Computed values

| compound | symmetry | case | functional | remark | result |
|---|---|---|---|---|---|
| Al6PAs5 | P3m1 | neutral Al vacancy (site 1 of 6), 36-atom cell, from the pure elements | PBEsol+D3(BJ) | doubtful: it includes the strain energy of another functional's geometry | E_f 3.87 eV |
| titanium tantalum carbide TiTaC2 | R-3m, no. 166 | - | r2SCAN meta-GGA | - | DOS within ~0.4 eV of EF 0.270 states/eV per atom |